Simulation summary

Task: estimate the DFT (PBEsol) result for ZrPtGe (space group F-43m, no. 216).
Answer: static dielectric constant ε<sub>0</sub> 20.8

Q: What does DFT (PBEsol) give for YAlN<sub>2</sub> (space group P3m1, no. 156)?
A: The static dielectric constant ε<sub>0</sub> is 12.4.